{"formula": "amorphous InGaZnO4 (cooled at 3 K/ps)", "case": "Zn atom (bonded to 4 O at 1.91 to 2.03 Å), defect-free, quenched sample 7", "xc": "HSE06 on r²SCAN geometries", "remark": "such values missed their lab check; a learned potential made the glass", "zinc-67 quadrupolar coupling C_Q [MHz]": 17.2}